{"formula": "PdNi2Ga", "sg": "P4/mmm", "xc": "r2SCAN", "density of states within about 0.2 eV of the Fermi level [states/eV per atom]": 0.610, "mean Fermi velocity [10⁵ m/s]": 3.115, "spin polarisation near the Fermi level [%]": -64.92, "largest spin moment on one atom [μB]": 0.478}
{"formula": "MoPtNi2", "sg": "I4/mmm", "xc": "WC", "density of states within about 0.2 eV of the Fermi level [states/eV per atom]": 0.816, "mean Fermi velocity [10⁵ m/s]": 3.413}
{"formula": "Cu5Au", "sg": "C2/m", "case": "fixed Cu5In cell", "xc": "WC", "density of states within about 0.2 eV of the Fermi level [states/eV per atom]": 0.298}
{"formula": "HfNbRu2N4", "sg": "P3m1", "xc": "r2SCAN+rVV10", "density of states within about 0.2 eV of the Fermi level [states/eV per atom]": 0.381}
{"formula": "Mg2LiAg", "sg": "Fm-3m", "case": "fixed Mg2PtAg cell", "xc": "PBEsol", "density of states within about 0.2 eV of the Fermi level [states/eV per atom]": 0.323, "mean Fermi velocity [10⁵ m/s]": 10.37, "Drude plasma energy (mean over directions) [eV]": 7.725, "resistivity times mean free path, ρλ (mean over directions) [10⁻¹⁶ Ω m²]": 9.079}
{"formula": "RuRh2Pt", "sg": "I-4m2", "xc": "PBEsol", "density of states within about 0.2 eV of the Fermi level [states/eV per atom]": 1.180, "mean Fermi velocity [10⁵ m/s]": 4.482, "shear modulus (Hill average) [GPa]": 179.2, "Young's modulus (Hill average) [GPa]": 450.4, "elastic constant C11 [GPa]": 489.6, "elastic constant C12 [GPa]": 216.7}
{"formula": "YAu", "sg": "Cmcm", "case": "fixed YPd cell", "xc": "HSE06", "density of states within about 0.2 eV of the Fermi level [states/eV per atom]": 0.595, "mean Fermi velocity [10⁵ m/s]": 4.484}
{"formula": "ordered In0.2Ga0.8P0.2Sb0.8", "sg": "R3m", "xc": "HSE06", "density of states within about 0.2 eV of the Fermi level [states/eV per atom]": 0.030}
{"formula": "Ta2V3", "sg": "Fmmm", "xc": "PBEsol", "density of states within about 0.2 eV of the Fermi level [states/eV per atom]": 1.354, "shear modulus (Hill average) [GPa]": 28.48, "Young's modulus (Hill average) [GPa]": 81.52, "Poisson's ratio (Hill average)": 0.431, "longitudinal speed of sound in a polycrystal [km/s]": 4.527, "transverse speed of sound in a polycrystal [km/s]": 1.577}
{"formula": "Al4BiSb3", "sg": "I4mm", "xc": "rVV10", "density of states within about 0.2 eV of the Fermi level [states/eV per atom]": 0.201}
{"formula": "Cr3Si-type Mo3Si", "xc": "LDA", "remark": "doubtful", "density of states within about 0.2 eV of the Fermi level [states/eV per atom]": 0.401}
{"formula": "CuAu2AsS4", "sg": "I-42m", "case": "fixed CuAu2AsSe4 cell", "xc": "r2SCAN+SOC", "density of states within about 0.2 eV of the Fermi level [states/eV per atom]": 0.489}
{"formula": "2H-VSe2", "xc": "LDA", "remark": "doubtful", "density of states within about 0.2 eV of the Fermi level [states/eV per atom]": 0.762}
{"formula": "MgSc2In", "sg": "P4/mmm", "xc": "SG4", "density of states within about 0.2 eV of the Fermi level [states/eV per atom]": 0.893, "mean Fermi velocity [10⁵ m/s]": 2.656, "shear modulus (Hill average) [GPa]": 38.15, "Young's modulus (Hill average) [GPa]": 95.30, "elastic constant C11 [GPa]": 113.3, "elastic constant C12 [GPa]": 18.73}
{"formula": "LaYSbTe", "sg": "R3m", "xc": "optB86b-vdW", "density of states within about 0.2 eV of the Fermi level [states/eV per atom]": 0.437, "mean Fermi velocity [10⁵ m/s]": 6.036}
{"formula": "IrCuZn4", "sg": "P4/mmm", "xc": "r2SCAN", "density of states within about 0.2 eV of the Fermi level [states/eV per atom]": 0.305, "Drude plasma energy (mean over directions) [eV]": 6.245, "Drude plasma energy (in the basal plane) [eV]": 6.253, "Drude plasma energy (along c) [eV]": 6.231, "resistivity times mean free path, ρλ (mean over directions) [10⁻¹⁶ Ω m²]": 11.95, "resistivity times mean free path, ρλ (in the basal plane) [10⁻¹⁶ Ω m²]": 11.94}
{"formula": "LiBaTlSb2", "sg": "I-4m2", "xc": "PBEsol", "density of states within about 0.2 eV of the Fermi level [states/eV per atom]": 0.204, "shear modulus (Hill average) [GPa]": 10.43, "Young's modulus (Hill average) [GPa]": 28.46, "elastic constant C11 [GPa]": 53.59, "elastic constant C12 [GPa]": 15.93, "elastic constant C13 [GPa]": 29.60}
{"formula": "SrAu4P2", "sg": "R-3m", "xc": "LDA", "density of states within about 0.2 eV of the Fermi level [states/eV per atom]": 0.195}
{"formula": "Nb2RuN", "sg": "P-6m2", "xc": "HSE06", "density of states within about 0.2 eV of the Fermi level [states/eV per atom]": 0.799, "mean Fermi velocity [10⁵ m/s]": 3.236}
{"formula": "GePb3C3Sn", "sg": "Amm2", "xc": "r2SCAN", "density of states within about 0.2 eV of the Fermi level [states/eV per atom]": 0.150}
{"formula": "SrPt2Zn3", "sg": "P6/mmm", "xc": "mBEEF", "density of states within about 0.2 eV of the Fermi level [states/eV per atom]": 0.325}
{"formula": "InCuSb", "sg": "F-43m", "case": "fixed AgCuSb cell", "xc": "BEEF-vdW", "remark": "doubtful", "density of states within about 0.2 eV of the Fermi level [states/eV per atom]": 0.395, "mean Fermi velocity [10⁵ m/s]": 10.27}
{"formula": "Cu3BiS4", "sg": "I-42m", "xc": "HSE06", "density of states within about 0.2 eV of the Fermi level [states/eV per atom]": 0.182}
{"formula": "SrMg2PtCd", "sg": "I4mm", "case": "fixed SrMg2PtIn cell", "xc": "WC", "density of states within about 0.2 eV of the Fermi level [states/eV per atom]": 0.509}